Computed values

Q: What does r2SCAN ΔSCF on r2SCAN+rVV10 geometries give for a surface Mo atom (bonded to H, O and 10 Mo, and to As of the adsorbate; 1.1 Å below the adsorbate-free surface's top heavy atom; one of 2 alike) beside reacted AsH3 (split into AsH (on Mo) and 2 × H (on Mo)) on Mo(110) slab with a p(2×1) array of O adatoms in threefold-coordinated hollows (½ monolayer) (adsorbate coverage of 0.89 per nm²) (remark: its lab check passed, but had no case like this; other products may be lower)?
A: The Mo 3d5/2 binding energy (referenced to the Fermi level, calibrated to one measured line) is 228.07 eV, the Mo 3d5/2 chemical shift referenced to the substrate's own Mo 3d5/2 line is 0.17 eV, the Mo 3d5/2 CLS in the initial-state approximation, relative to the substrate peak is 0.24 eV and the screening component of the substrate-referenced molybdenum 3d5/2 binding-energy shift is -0.07 eV.